Computed values

[hybrid DFT (HSE06)] lead tin telluride PbSnTe2 (R-3m), Pb vacancy: (0/-) thermodynamic transition level above the valence band edge = 0.00 eV, (0/-) thermodynamic transition level below the conduction band edge = 0.66 eV, (-/2-) thermodynamic transition level above the valence band edge = 0.00 eV, (-/2-) thermodynamic transition level below the conduction band edge = 0.66 eV
[DFT (r2SCAN)] CaCrO4 (I41/amd), (110) surface, ending in 2 O over CaCr: ESS − EV (filled surface states) = 0.20 eV, directionally averaged tensile surface stress = 1.0 N/m
[hybrid DFT (HSE06)] Ca5Si2N6 (C2/m), S at the N position, site 4i at 0.36 0 0.07: (+/-) thermodynamic transition level above the valence band edge = 2.50 eV, (+/-) thermodynamic transition level below the conduction band edge = 1.22 eV
[DFT (r2SCAN)] Cu5As2 (Ibam), (010) surface, ending in half a plane of Cu over Cu and As: shift of the outer Cu atoms toward the vacuum, relative to the slab midplane = -0.68 angstrom
[DFT (r2SCAN)] Y-Ga compound Y3Ga5 (Pnma), (100) surface plane, outermost layer Ga, subsurface Ga and 2 Y: shift of the outer Ga atoms toward the vacuum, relative to the slab midplane = -0.10 angstrom
[r²SCAN+rVV10] C30H26Cu3N4O10 (01-1) (P-1), outermost layer H (out of CH), subsurface H (out of CH2), a half-occupied layer of H, C, C (out of CH) and 2 H, from the bulk band edges: IP = 4.78 eV
[DFT (r2SCAN)] strontium tin oxide Sr3Sn2O7 (I4/mmm), (110) surface plane, outermost layer a half-occupied layer of O, subsurface Sr3Sn2O3, from the bulk band edges: electron affinity χ = 3.44 eV
[DFT (r2SCAN)] bcc Ta, migration of the Pd_{Ta}–V_{Ta} pair: migration barrier in all three dimensions = 1.51 eV, highest solute-jump saddle-point energy Esp = 1.51 eV, diffusional activation energy = 4.28 eV, vacancy formation energy = 3.05 eV, solute-vacancy binding energy (positive when binding is favorable) = 0.27 eV
[PBE0] monoclinic ZrO2 (P21/c), La on Zr's site (remark: the host may rearrange around La_Zr(+1); the host may rearrange around La_Zr(+2)): (2+/+) thermodynamic transition level above the valence band edge = 0.66 eV
[r²SCAN with HSE06 band edges] potassium silver sulfide K2Ag4S3 (C2/m), Cl at the S position, site 4i at 0.35 0 0.46: (+/0) thermodynamic transition level above the valence band edge = 0.86 eV, (+/0) thermodynamic transition level below the conduction band edge = 0.02 eV
[r²SCAN+U] SrVO3 (P21/m): closest V–O contact distance = 1.74 angstrom, closest Sr–O contact distance = 2.48 angstrom
[DFT (r2SCAN)] calcium palladium oxide Ca2PdO4 (Pbam), (010) surface plane, outermost layer Ca, subsurface O, from the bulk band edges: IP = 4.48 eV
[r²SCAN+rVV10 with HSE06 band edges] K2Mg2AsP (P4mm), O at the As position: (+/0) thermodynamic transition level above the valence band edge = 1.67 eV, (+/0) thermodynamic transition level below the conduction band edge = 0.60 eV
[r²SCAN with HSE06 band edges] Tl3BS3 (P21/m), antisite B on the S sublattice, site 4f at 0.25 0.59 0.18: (3+/+) thermodynamic transition level above the valence band edge = 0.33 eV, (3+/+) thermodynamic transition level below the conduction band edge = 1.43 eV
[DFT (r2SCAN)] barium phosphide BaP8 (P-1), (100) surface plane, outermost layer P, subsurface P: unoccupied surface-state position below the conduction band edge = 0.33 eV, directionally averaged tensile surface stress = 0.4 N/m
[r²SCAN+rVV10] PtSbSe4 (C2/m): closest Pt–Se contact distance = 2.52 angstrom, closest Sb–Se contact distance = 2.76 angstrom